DFT results

MS-PBEl run on tristrontium silicate (#130), Re replacing Sr (6-fold site), 1/12 substitution finished: total spin magnetic moment of the cell = 5 μB, largest on-site spin moment = 3.686 μB
r2SCAN+rVV10 run on MnCo3Al2 (#164) finished: density of electronic states g(E) within roughly 0.4 eV on either side of the Fermi level = 0.536 states/eV per atom, spin polarisation near the Fermi level = 35.46 %, largest on-site spin moment = 3.123 μB
r2SCAN+D3(BJ)-ATM run on rock-salt ScN (Fm-3m), Li substituting for Sc, 1 in 16 finished: calculated widest band gap in the vicinity of the Fermi level = 0.664 eV, calculated energy separation between the highest filled and lowest empty states = 0.000 eV; vs experimental value: undoped ScN (Fm-3m): band gap 0.9 eV
MACE-MPA-0 (machine-learned potential) run on InGeBr3 (#148) (remark: doubtful: it relaxed to a cell whose proportions differ from the given one's by over 8%) finished: C11 = 2.55 GPa, C12 = 2.40 GPa, C13 = 2.21 GPa, C33 = 1.15 GPa, C44 = 1.34 GPa
TM run on Pd2BiTe3 (#164), Se replacing Te, 1/18 substitution finished: density of electronic states g(E) within roughly 0.4 eV on either side of the Fermi level = 0.496 states/eV per atom
HISS run on Zr6C2N3O (#12) finished: calculated electronic band gap = 0.00 eV
r2SCAN+SOC run on Hf2ZrAl (#123), neutral Zr vacancy defect, 32-atom supercell, elemental reference states (remark: doubtful: it includes the strain energy of another functional's geometry) finished: defect formation energy = 2.41 eV
r²SCAN run on orthorhombic cobalt diselenide (#58), Al replacing Co, 1/8 substitution finished: density of electronic states g(E) within roughly 0.4 eV on either side of the Fermi level = 0.718 states/eV per atom